Simulation summary

Ca₅Ge₂Bi (I4/mcm, no. 140) by DFT (r2SCAN) -> mean Bader basin volume V_Bader of Ca 16.6 Å3, mean Bader basin volume V_Bader of Ge 40.2 Å3, mean Bader basin volume V_Bader of Bi 59.3 Å3